Calculated properties

With PBEsol, we obtain for a (001)-oriented orthorhombic AsK surface (P212121) (11.5 Å thick film) an ionization potential of 2.05 eV.
With r2SCAN+D3(BJ), we obtain for the (100) surface of In5P3Sb2 (C2) (9.7 Å film) an ionization potential of 4.52 eV.
Calculations on a (010)-oriented orthorhombic ordered Si0.5Ge0.5O2 surface (Cmmm) (9.2 Å thick film) with r2SCAN+rVV10 yield an ionization potential of 7.89 eV.
Calculations on a (100)-oriented matlockite-type BaFI surface (P4/nmm) (11.5 Å thick film) with PBEsol+D3 yield an ionization potential of 4.91 eV.
Calculations on a two-dimensional crystal of orthorhombic ClScSe (Pmmn) (1-layer) with EV93 yield an ionization potential of 5.84 eV.
With PBEsol, we obtain for a (100)-oriented tetragonal ordered Hg0.2Zn0.8Te surface (I-4m2) (6.5 Å thick film) an ionization potential of 5.03 eV.
With WC, we obtain for a two-dimensional crystal of Sb2Sc2Se3Te3 (remark: doubtful) an ionization potential of 5.00 eV.
With MVS, we obtain for a two-dimensional crystal of orthorhombic MoSeTe3W (Pmn21) (2-layer stack) (remark: doubtful) an ionization potential of 5.39 eV.
Calculations on a (11-20)-oriented hexagonal AuC2Li surface (P-6m2) (13.1 Å thick film) with HISS+SOC yield an ionization potential of 6.91 eV.
Calculations on a (001)-oriented beta-BiCsS2 surface (P21/c) (3.6 Å thick film) with PBEsol+D3(BJ) yield an ionization potential of 4.10 eV.
Calculations on a (010)-oriented monoclinic BrF2NaSn surface (P21/m) (8.1 Å thick film) with PBEsol yield an ionization potential of 5.63 eV.
Calculations on a (100)-oriented orthorhombic MgS2SeZn2 surface (Imm2) (5.8 Å thick film) with r2SCAN yield an ionization potential of 6.04 eV.
With r2SCAN+D3(BJ), we obtain for a two-dimensional crystal of rhombohedral Mo2Nb2O11 (R-3m) (2-layer stack) an ionization potential of 9.07 eV.
Calculations on a (100)-oriented tetragonal Cu2S4SiSr surface (I-42m) (15.3 Å thick film) with SG4 yield an ionization potential of 4.66 eV.
With r2SCAN, we obtain for the point defect As_Sb^{×} (3-fold site) in a sheet of AsS6Sb3 (40 atoms per supercell) (remark: doubtful) an ionization potential of 5.59 eV.
With r2SCAN, we obtain for a (100)-oriented tetragonal InLaOSe2 surface (P4/nmm) (8.2 Å thick film) an ionization potential of 4.80 eV.
With r2SCAN, we obtain for a (11-20)-oriented rhombohedral In2O6SnSr surface (R-3) (8.3 Å thick film) an ionization potential of 6.68 eV.
Calculations on a (100)-oriented monoclinic CdK2S4Sn surface (C2) (17.7 Å thick film) with LDA yield an ionization potential of 5.70 eV.
With PBEsol, we obtain for a (010)-oriented monoclinic CuGeO3 surface (P21/c) (6.8 Å thick film) an ionization potential of 6.57 eV.
Calculations on a (010)-oriented monoclinic Cs4IrO4 surface (C2/m) (6.7 Å thick film) with PBEsol yield an ionization potential of 1.27 eV.
With PBEsol, we obtain for a (010)-oriented monoclinic BiCuSe3Sr surface (P21/m) (8.2 Å thick film) an ionization potential of 4.70 eV.
With LAK, we obtain for the (110) surface of KNa2P (Fm-3m) (7.6 Å film) an ionization potential of 3.26 eV.
With LDA+SOC, we obtain for a sheet of BSe (P-3m1) (2 layers) (remark: doubtful: the cell may not be fully relaxed) an ionization potential of 5.39 eV.
With HSE06, we obtain for a (10-10)-oriented trigonal Ge2Si surface (P-3m1) (hydrogen-terminated film, 10.3 Å thick) an ionization potential of 4.92 eV.
With TASK, we obtain for a two-dimensional crystal of trigonal Ca2CdI6 (P-31m) (4-layer stack) (remark: doubtful: the result may owe much to the strain of another method's geometry) an ionization potential of 7.05 eV.
Calculations on a (100)-oriented orthorhombic AgAlS2 surface (Pna21) (13.2 Å thick film) with PBEsol yield an ionization potential of 5.99 eV.
With PBEsol+D3(BJ), we obtain for a (111)-oriented antifluorite GeMg2 surface (Fm-3m) (7.4 Å thick film) an ionization potential of 3.41 eV.
Calculations on a (010)-oriented monoclinic CoPS surface (P21/c) (5.3 Å thick film) with r2SCAN+rVV10 yield an ionization potential of 5.18 eV.
With HISS, we obtain for the point defect Br_Cl^{×} in a sheet of BrClZr (36 atoms per supercell) an ionization potential of 4.94 eV.
Calculations on a (100)-oriented orthorhombic ordered Sn0.5Ge0.5O2 surface (Pmmm) (7.6 Å thick film) with HSE06 yield an ionization potential of 7.63 eV.
Calculations on a sheet of ScTeI (Pmmn) (3 layers) with mTASK yield an ionization potential of 5.54 eV.
With r2SCAN, we obtain for a (001)-oriented orthorhombic BaNiSi surface (Cmce) (3.8 Å thick film) an ionization potential of 4.34 eV.